Calculations on thallium substituting for mercury (Tl<sub>Hg</sub>) in AsBrHg<sub>3</sub>S<sub>4</sub> (space group P6<sub>3</sub>mc) (1 in 12) with PBEsol+D3(BJ) (remark: doubtful: it includes the strain energy of another functional's geometry) yield a substitution energy of 0.40 eV.

Calculations on antimony substituting for lead (Sb<sub>Pb</sub>) in CsKMgPb (space group Pm) (1 in 12) with GAM yield a substitution energy of -0.89 eV.